First-principles data

Compound & Space group & System & Method & Remark & Result \\
\hline
Al8 Cr4 Ho1 (111) & I4/mmm & - & DFT-r2SCAN & - & surface energy 1.66 J/m² \\
YPt3Ge & P4mm & (001) surface & r2SCAN+rVV10 & - & surface energy 1.48 J/m² \\
ordered HgTe$_{0.75}$Se$_{0.25}$ (100) & Pmn2$_1$ & - & r2SCAN+rVV10 & perhaps lowered by a distortion & surface energy 0.24 J/m² \\
Co2 Ni13 & P$\bar{1}$ & - & DFT-r2SCAN & - & magnetic moment 0.87 μB per atom \\
In1 O6 V2 (201) & C2/m & - & DFT-r2SCAN & - & surface energy 0.79 J/m² \\
Zn8GaSi7Sb16 & I-4 & - & HSEsol & - & formation energy -0.03 eV per atom \\
Al3 B1 C3 & P6$_3$/mmc & - & DFT-HSE06 & - & theoretical band gap 2.62 eV \\
Hg2 O7 W2 & P2/c & - & DFT-r2SCAN & - & magnetic moment 0.00 μB per atom \\
Cd1 Cs1 La1 Te3 & Cmcm & neutral vacancy on the cadmium sublattice, Cd-rich & r2SCAN+rVV10 & - & formation energy 2.48 eV \\
Ac2 Cl1 Ni2 & R$\bar{3}$m & - & r2SCAN+rVV10 & the magnetic order is undecided & largest atomic moment 0.18 μB; magnetisation 0.03 T; size of the spin polarisation at Fermi level 28 %; lead of parallel spins over the best other order 0.0 meV per magnetic atom \\
O16 P3 V1 Zn6 & P1 & - & PBE0 & - & theoretical least direct gap 6.16 eV; density 3.74 g/cm³; energy above competing phases 2 meV/atom \\
Ba12 La8 Nb8 O60 Sn1 Ti7 & P3m1 & - & DFT-HSE06 & - & theoretical band gap with spin-orbit coupling 4.11 eV \\